Calculated properties

* barium strontium oxide BaSr2O3 (space group Immm), holes: HSE06 with spin–orbit coupling Seebeck coefficient at 300 K and a carrier concentration of 1e+18 cm⁻³ 721 μV K⁻¹, Seebeck coefficient at 300 K and a carrier concentration of 1e+19 cm⁻³ 522 μV K⁻¹, Seebeck coefficient at 300 K and a carrier concentration of 1e+20 cm⁻³ 324 μV K⁻¹, Seebeck coefficient at 300 K and a carrier concentration of 1e+21 cm⁻³ 127 μV K⁻¹
* Sr2NF (space group Fd-3m), conduction-band electrons: r2SCAN with spin–orbit coupling (PF/τ)_max (600 K, abs(S) ≥ 100 μV/K) 7.0 ×10¹⁰ W/(m K² s), (PF/τ)_max (900 K, abs(S) ≥ 100 μV/K) 18 ×10¹⁰ W/(m K² s)